Q: What does r2SCAN give for the point defect C_Si⁰ (site 1 of 2) in trigonal NbSi2C3 (space group P3m1) (24-atom cell)?
A: The average outward movement of the atoms coordinating the defect site is -0.208 Å and the max. displacement of host atoms is 0.416 Å.

Q: What does PBE give for the point defect V_Ir⁰ in tetragonal WIrO6 (space group P4/mmm) (32-atom cell)?
A: The average outward movement of the atoms coordinating the defect site is 0.070 Å and the max. displacement of host atoms is 0.101 Å.

Task: estimate the PBEsol result for the point defect V_Ti⁰ (site 2 of 2) in monoclinic ordered Hf0.2Ti0.8N (space group C2/m) (30-atom cell).
Answer: average outward movement of the atoms coordinating the defect site 0.081 Å and max. displacement of host atoms 0.116 Å

Task: estimate the PBEsol result for a neutral Si-on-Ge antisite (site 5 of 7) in Ge7Si (space group Pmn21) (32-atom cell).
Answer: average outward movement of the atoms coordinating the defect site -0.036 Å and max. displacement of host atoms 0.045 Å